crystal	system	theory	remark	result
reaction Al(CH3)* → Al* + CH3* on Al/Rh-terminated RhAl(110) precovered with 4.0 Cl per nm²	1.01 nm² cell	harmonic transition-state theory on optB88-vdW//rev-vdW-DF2	the same calculation in rev-vdW-DF2 missed its lab check on clean surfaces' barriers; the layer rearranges into a higher form than its reference, and a lower one may exist; an adsorbed state may be short-lived; the barrier may be too high, as the path starts above the reactants' lowest state	log10 of the reverse rate constant in s⁻¹ at 300 °C, per site at unit coverages 10.1
the reaction Zr(CH3)Cp2Cl* + H* → ZrCp2Cl* + CH4* on Al-terminated D023-ZrAl3(110)	-	harmonic transition-state theory on RPBE//rev-vdW-DF2	-	log10 of the reverse rate constant in s⁻¹ at 300 °C, per site at unit coverages -4.3
Rh(hfac)(CO)2* → Rh(CO)2* + hfac* on the Rh(111) surface	hfac: hexafluoroacetylacetonate	harmonic transition-state theory on r²SCAN+rVV10//rev-vdW-DF2	the same calculation in rev-vdW-DF2 missed its lab check on barriers; a ligand is bound by another atom than usual; the slab's lower magnetic state isn't used	log10 of the reverse rate constant in s⁻¹ at 300 °C, per site at unit coverages 6.1
surface step AlH(CH3)2(ads) → AlH(CH3)(ads) + CH3(ads) on Al-terminated θ-CuAl2(001) with a preadsorbed hfac coverage of 2.2 nm⁻²	1.83 nm² cell, hfac: hexafluoroacetylacetonate	harmonic transition-state theory on rev-vdW-DF2	this method missed its lab check on clean surfaces' barriers; the layer rearranges into a lower form than its reference; the surface itself rearranges; counts from the reactant's rearranged layer; the search may have missed a lower arrangement of the layer	log10 of the reverse rate constant in s⁻¹ at 300 °C, per site at unit coverages 6.3
decomposition of surface-bound CH3OH to surface-bound CH2OH and H on Ir(211) with 9.1 coadsorbed CO per nm²	1.09 nm² cell	harmonic transition-state theory on r²SCAN+rVV10//rev-vdW-DF2	the same calculation in rev-vdW-DF2 missed its lab check on clean surfaces' barriers; the layer rearranges into a higher form than its reference, and a lower one may exist	log10 of the reverse rate constant in s⁻¹ at 300 °C, per site at unit coverages 7.3
dissociation of adsorbed SiH2I2 into adsorbed SiH2I and I on the Br-covered, Si-terminated TaSi2(10-12) surface (7.9 Br nm⁻²)	1.53 nm² cell	harmonic transition-state theory on rev-vdW-DF2	this method missed its lab check on clean surfaces' barriers; the surface itself rearranges; the layer rearranges into a higher form than its reference, and a lower one may exist; an adsorbed state may be short-lived; the layer has a lower arrangement that the search missed; may include a further rebuilding of the surface; only an estimate, as no saddle converged	log10 of the reverse rate constant in s⁻¹ at 300 °C, per site at unit coverages -2.7
the reaction Si3H8* + F* → SiH3SiH2SiH2* + HF* on Mo/Si-terminated tetragonal MoSi2(110)	-	harmonic transition-state theory on r²SCAN+rVV10//rev-vdW-DF2	the same calculation in rev-vdW-DF2 missed its lab check on barriers; a bond is so stretched that an adsorbate may be little more than its pieces	log10 of the reverse rate constant in s⁻¹ at 300 °C, per site at unit coverages 7.5
transfer of one chlorine atom from SiH3Cl* to the surface, leaving SiH3*, on CoSi(100) (Co/Si-terminated, 3.4 preadsorbed CO/nm²)	1.17 nm² cell	harmonic transition-state theory on RPBE//rev-vdW-DF2	the barrier may be too high, as the path starts above the reactants' lowest state	log10 of the reverse rate constant in s⁻¹ at 300 °C, per site at unit coverages 7.3; log10 of the reactive sticking coefficient at 300 °C, neglecting site blocking by the layer -2.3
reaction Ta((CH3)3CN)(N(CH3)2)3(NH3)* → Ta((CH3)3CN)(N(CH3)2)2(NH3)* + N(CH3)2* on N-terminated ε-TaN(10-11)	-	harmonic transition-state theory on r²SCAN+rVV10//rev-vdW-DF2	the same calculation in rev-vdW-DF2 missed its lab check on barriers	log10 of the reverse rate constant in s⁻¹ at 300 °C, per site at unit coverages -8.6
reaction Hf(cyclo[CCHCHCHCH])(N(CH3)2)3* → Hf(N(CH3)2)3* + cyclo[CCHCHCHCH]* on Si-terminated HfSi(210) (axes b < c < a)	-	harmonic transition-state theory on optB88-vdW//rev-vdW-DF2	the same calculation in rev-vdW-DF2 missed its lab check on barriers	log10 of the reverse rate constant in s⁻¹ at 300 °C, per site at unit coverages 0.5
reaction Si3H8* → SiH3SiH2* + SiH3* on Ru/Si-terminated CsCl-type RuSi(110) precovered with 7.2 Cl per nm²	0.97 nm² cell	harmonic transition-state theory on optB88-vdW//rev-vdW-DF2	the same calculation in rev-vdW-DF2 missed its lab check on clean surfaces' barriers; the surface itself rearranges; an adsorbate has partly split; the layer rearranges into a higher form than its reference, and a lower one may exist; only an estimate, as no saddle converged	log10 of the reverse rate constant in s⁻¹ at 300 °C, per site at unit coverages 8.0
reaction AlH(EtCp)* → AlH* + (EtCp)* on Al-terminated NiAl(100)	-	harmonic transition-state theory on RPBE//rev-vdW-DF2	the barrier may be far too high, as the path may not begin at the reactant's lowest pose; no saddle, as the path falls straight to the products	log10 of the reverse rate constant in s⁻¹ at 300 °C, per site at unit coverages -1.4